When a Tc_Al center in aluminium nitride (charge -1, spin 5/2, about C3v symmetry, nucleus: Al with 4 N at 1.84 to 1.90 Å, 3.15 Å from the atom with the most spin, mean of 3 alike) is calculated with PBEsol on HSE06 geometries, the quadrupole coupling eQVzz/h of ²⁷Al is -2.51 MHz and the net spin on the atom (in its Voronoi cell) is 0.019 electrons.